## Ta in Im-3m
r2SCAN+rVV10 results
theoretical density: 16.80 g/cm^3
cohesion energy: 8.34 eV atom⁻¹
DOS at E_F: 1.211 per eV per atom
lab value: density 16.6 g/cm³ (bulk), cohesive energy 8.089 eV per atom (0 K)

## rubidium dititanate in #12
r2SCAN results
theoretical density: 3.85 g/cm^3
energy relative to competing phases: -12 meV/atom
cohesion energy: 5.69 eV atom⁻¹

## TlPbRu2O7 in Imma
r2SCAN results
theoretical density: 8.83 g/cm^3
energy relative to competing phases: 7 meV/atom
cohesion energy: 4.52 eV atom⁻¹
DOS at E_F: 0.40 per eV per atom

## bismuth indate in #62
r2SCAN results
theoretical density: 8.50 g/cm^3
energy relative to competing phases: 51 meV/atom
cohesion energy: 4.16 eV atom⁻¹